DFT results

1. HfGeO₄ (010) (space group Cmmm, no. 65), 9.9 Å thick: r²SCAN ionization energy 7.28 eV
2. La₃Co₃Sb (0001) (space group P6₃/m, no. 176), 4.2 Å thick: HSE (remark: doubtful) ionization energy 2.79 eV
3. Cu2SiS3, (010) film, about 11 Å thick (on the ordered crystal's own axes), with Se for the outermost S: HSE ionization energy 5.07 eV
4. Sr₂CaI₆ (space group C2/m, no. 12), two-dimensional crystal, 2 ML: vdW-DF2 ionization energy 6.82 eV
5. SnInSbTe₄ (space group R3m, no. 160), two-dimensional crystal, 1L nanosheet: r2SCAN+rVV10 (remark: doubtful) ionization energy 5.35 eV
6. LuO2 (space group C2/m), (010) surface, 7.1 Å film: r2SCAN+SOC ionization energy 4.53 eV
7. LaBiO₂Se (110) (space group P2₁/m, no. 11), 10.3 Å thick: LAK ionization energy 5.32 eV
8. La₂NSeF (110) (space group C2/m, no. 12), 11.4 Å thick: HSE ionization energy 5.09 eV
9. TlAt (001) (space group Fm-3m, no. 225), 3.5 Å thick: LDA ionization energy 5.44 eV
10. wolframite-type ScTaO4 (space group P2/c), (110) surface, 7.3 Å film: TASK ionization energy 6.91 eV
11. CsHSe, (100) thin film, slab thickness of about 10 Å, indexed in the ordered cell, Cs atoms nearest the surface replaced with Na: HISS+SOC ionization energy 5.87 eV
12. K₂Sn₃Te₅ (100) (space group C2/m, no. 12), 6.8 Å thick: BEEF-vdW ionization energy 3.87 eV